Compound, Space group, Theory, Single-crystal elastic constant C13 [GPa], Single-crystal elastic constant C33 [GPa], Single-crystal elastic constant C44 [GPa], Poisson's ratio (Hill), Longitudinal acoustic velocity (polycrystalline average) [km/s], Transverse acoustic velocity vT in polycrystalline form [km/s]
Sn3SiO8, R-3, DFT-PBEsol, 117.4, 451.9, 97.03, 0.287, 7.446, 4.071
GaBiO2S, #99, DFT (LDA), 69.05, 142.1, 32.14, 0.321, 4.920, 2.527